{"formula": "Zn2TaNb3Ge4Sb2", "sg": "I4mm", "xc": "r²SCAN+rVV10", "density of states within about 0.4 eV of the Fermi level [states/eV per atom]": 0.540}
{"formula": "RbTaF3", "sg": "Pm-3m", "xc": "PBE", "remark": "doubtful: a missing or small moment may come from starting with too little spin, or none", "density of states within about 0.4 eV of the Fermi level [states/eV per atom]": 0.997, "elastic constant C11 [GPa]": 116.2, "elastic constant C12 [GPa]": 54.24, "elastic constant C44 [GPa]": -7.82, "highest zone-centre vibration of the computed cell [cm⁻¹]": 372.4}
{"formula": "WRe2SnTe8", "sg": "Pm", "case": "at 4 gigapascals", "xc": "rev-vdW-DF2", "density of states within about 0.4 eV of the Fermi level [states/eV per atom]": 0.607}
{"formula": "Zr4SeTe7", "sg": "P3m1", "case": "constrained to the Mo4SeTe7 lattice", "xc": "LDA", "density of states within about 0.4 eV of the Fermi level [states/eV per atom]": 0.871}
{"formula": "hexagonal MnSb", "case": "alternating spin-up and spin-down (0001) planes", "xc": "PBE", "density of states within about 0.4 eV of the Fermi level [states/eV per atom]": 0.948, "largest spin moment on one atom [μB]": 2.997, "energy relative to the ferromagnetic start [meV per Mn atom]": 108.4, "expt.": "MnSb (NiAs type, P63/mmc): ordered moment = 3.3 μB (powder, for Mn, 293 K, magnetic form factor extrapolated to zero scattering vector, neutron diffraction)"}
{"formula": "HfWO4", "sg": "Pmn21", "case": "(001) biaxial strain, ε = +2.4%", "xc": "WC", "density of states within about 0.4 eV of the Fermi level [states/eV per atom]": 0.404, "energy relative to the unstrained cell [meV/atom]": 10.08, "mean in-plane stress, positive in tension [GPa]": 5.584}
{"formula": "VCo6Ge3Si3", "sg": "P6mm", "xc": "rSCAN", "density of states within about 0.4 eV of the Fermi level [states/eV per atom]": 0.602, "spin polarisation near the Fermi level [%]": 15.78, "largest spin moment on one atom [μB]": 1.814}
{"formula": "TaMoPt2Se8", "sg": "P-6m2", "xc": "rev-vdW-DF2", "density of states within about 0.4 eV of the Fermi level [states/eV per atom]": 0.546}
{"formula": "MoGeSi", "sg": "P21/m", "xc": "PBE", "density of states within about 0.4 eV of the Fermi level [states/eV per atom]": 0.132}
{"formula": "Ta2WMoS8", "sg": "Pmm2", "case": "-3% biaxial strain in the (010) plane", "xc": "LDA", "density of states within about 0.4 eV of the Fermi level [states/eV per atom]": 0.435}
{"formula": "L12 Pt3Mn", "sg": "Pm-3m", "case": "no spin", "xc": "LDA", "density of states within about 0.4 eV of the Fermi level [states/eV per atom]": 1.816, "energy relative to the ferromagnetic start [meV per Mn atom]": 971.5}
{"formula": "HfMoZr2S8", "sg": "C2/m", "xc": "PBE", "density of states within about 0.4 eV of the Fermi level [states/eV per atom]": 0.355, "spin polarisation near the Fermi level [%]": 36.31, "largest spin moment on one atom [μB]": 1.084}
{"formula": "Si3Ge8C", "sg": "Pm", "xc": "PBE+D3(BJ)", "density of states within about 0.4 eV of the Fermi level [states/eV per atom]": 0.094}
{"formula": "pyrite-type IrO2", "case": "(111) biaxial strain, ε = +2%", "xc": "PBEsol", "remark": "doubtful", "density of states within about 0.4 eV of the Fermi level [states/eV per atom]": 0.620}
{"formula": "InBeN", "sg": "P21/c", "case": "constrained to the LiBeN lattice", "xc": "PBE+D4", "density of states within about 0.4 eV of the Fermi level [states/eV per atom]": 0.136}
{"formula": "Tl6Sb5Bi", "sg": "P-4m2", "case": "-3% uniaxial deformation along [100]", "xc": "PBE", "density of states within about 0.4 eV of the Fermi level [states/eV per atom]": 0.226, "energy relative to the unstrained cell [meV/atom]": 3.137, "uniaxial stress, positive in tension [GPa]": -0.853}
{"formula": "Pt2S2SeTe", "sg": "P3m1", "xc": "LDA", "remark": "doubtful", "density of states within about 0.4 eV of the Fermi level [states/eV per atom]": 0.592}
{"formula": "LaB4", "sg": "P4/mbm", "xc": "PBEsol", "density of states within about 0.4 eV of the Fermi level [states/eV per atom]": 0.142}
{"formula": "Au9HgSn2", "sg": "C2", "xc": "PBEsol", "density of states within about 0.4 eV of the Fermi level [states/eV per atom]": 0.290}
{"formula": "InWO3", "sg": "Pm-3m", "case": "Pm-3m starting model", "xc": "PBE", "remark": "doubtful", "density of states within about 0.4 eV of the Fermi level [states/eV per atom]": 0.264}
{"formula": "WMoN2", "sg": "Imm2", "case": "+2.4% uniaxial deformation along [010]", "xc": "PBE", "density of states within about 0.4 eV of the Fermi level [states/eV per atom]": 0.567, "energy relative to the unstrained cell [meV/atom]": 9.798, "uniaxial stress, positive in tension [GPa]": 12.72}
{"formula": "W2MoReS8", "sg": "P-6m2", "case": "at 1 gigapascals", "xc": "GFN1-xTB (tight binding)", "remark": "doubtful: it relaxed to a cell whose proportions differ from the given one's by over 8%", "density of states within about 0.4 eV of the Fermi level [states/eV per atom]": 0.239}
{"formula": "TaNbC2", "sg": "P-6", "case": "+3% equibiaxial strain in (0001), other strain components zero", "xc": "LDA", "density of states within about 0.4 eV of the Fermi level [states/eV per atom]": 0.550, "energy relative to the unstrained cell [meV/atom]": 32.76, "mean in-plane stress, positive in tension [GPa]": 14.23}
{"formula": "Pa3Sb4", "sg": "I-43d", "case": "+0.5% uniaxial strain along [110]", "xc": "PBEsol", "density of states within about 0.4 eV of the Fermi level [states/eV per atom]": 2.156, "energy relative to the unstrained cell [meV/atom]": 0.266, "uniaxial stress, positive in tension [GPa]": 0.587}
{"formula": "Al8C3N4", "sg": "R-3m", "xc": "r²SCAN+D4", "density of states within about 0.4 eV of the Fermi level [states/eV per atom]": 0.089}
{"formula": "Pb3C2Ge", "sg": "P3m1", "xc": "LDA", "density of states within about 0.4 eV of the Fermi level [states/eV per atom]": 0.198}
{"formula": "PtPd", "sg": "Fd-3m", "xc": "PBE", "remark": "doubtful", "density of states within about 0.4 eV of the Fermi level [states/eV per atom]": 1.624}
{"formula": "FeNbO4", "sg": "Cmmm", "case": "spin-paired calculation", "xc": "LAK", "remark": "doubtful", "density of states within about 0.4 eV of the Fermi level [states/eV per atom]": 0.567}
{"formula": "AuAg8In2Sb", "sg": "Amm2", "xc": "PBE", "density of states within about 0.4 eV of the Fermi level [states/eV per atom]": 0.313}
{"formula": "ScHfMo2Ga2", "sg": "Amm2", "case": "-3% uniaxial deformation along [010]", "xc": "PBE", "remark": "doubtful: the average over energy may be far from the value at the Fermi level itself, and can even change the other way", "density of states within about 0.4 eV of the Fermi level [states/eV per atom]": 0.706}
{"formula": "Ag5SnPbO6", "sg": "P312", "xc": "PBE", "density of states within about 0.4 eV of the Fermi level [states/eV per atom]": 0.126}
{"formula": "HfMo2N3", "sg": "P-3m1", "xc": "WC", "density of states within about 0.4 eV of the Fermi level [states/eV per atom]": 0.374}